DFT results

CaSn2O5 (C2/c) | MS1 | average volume per atom 14 Å3/atom